Computed values

With OFR2, we obtain for the V_Mo (q = 0) defect in TaNbMoP3 (No. 8) (supercell size: 36 atoms) an average DOS within approximately ±0.4 eV of the Fermi level of 0.365 states/eV per atom. With r2SCAN+rVV10, we obtain for the Pd_W (q = 0) defect in WPd2 (No. 71) (supercell size: 27 atoms) an average DOS within approximately ±0.4 eV of the Fermi level of 0.616 states/eV per atom. Calculations on Ti2IrRhNi2Al2 (No. 115) with r²SCAN yield an average DOS within approximately ±0.4 eV of the Fermi level of 0.757 states/eV per atom. Calculations on V substituting for Nb in NbS (P3m1) (1 in 18) with optB88-vdW yield an average DOS within approximately ±0.4 eV of the Fermi level of 0.620 states/eV per atom. With HSE12s, we obtain for the In_i (q = 0) defect in In3Ga3AsSb5 (No. 8) (supercell size: 36 atoms) an average DOS within approximately ±0.4 eV of the Fermi level of 0.118 states/eV per atom. With rev-vdW-DF2+U, we obtain for Hf7TiC8 (No. 123) an average DOS within approximately ±0.4 eV of the Fermi level of 0.144 states/eV per atom. Calculations on Rh2CoAl3 (No. 123) with PBEsol+SOC yield an average DOS within approximately ±0.4 eV of the Fermi level of 0.327 states/eV per atom, a maximum site-projected spin moment of 0.301 μ_B and a largest single-atom μ_orb (magnitude) of 0.017 μ_B. Calculations on the V_Ta (q = 0) defect (6-fold site) in Ta5MoN6 (No. 157) (supercell size: 36 atoms) with r²SCAN yield an average DOS within approximately ±0.4 eV of the Fermi level of 0.170 states/eV per atom. Calculations on Hf substituting for Sb in rhombohedral Sb (R-3m) (1 in 54) with r2SCAN+D3(BJ) (remark: doubtful) yield an average DOS within approximately ±0.4 eV of the Fermi level of 0.279 states/eV per atom. With r²SCAN, we obtain for Ba2Ti2O5 (No. 123) an average DOS within approximately ±0.4 eV of the Fermi level of 0.373 states/eV per atom. With r2SCAN+SOC, we obtain for Ir4Rh3 (Fmmm) an average DOS within approximately ±0.4 eV of the Fermi level of 1.024 states/eV per atom. With GGA-PBEsol, we obtain for ZrTi3V2Si6 (No. 6) an average DOS within approximately ±0.4 eV of the Fermi level of 0.655 states/eV per atom.